According to r²SCAN+D4, ZrCl3 (P63/mcm) has a spin moment of zirconium of 0.10 μB.